Calculated properties

A neutral F vacancy (6-fold site) in Cs2HgF5 (P4/mmm) (32-atom cell, from the pure elements) was studied in DFT (PBEsol), where its formation enthalpy equals 1.21 eV.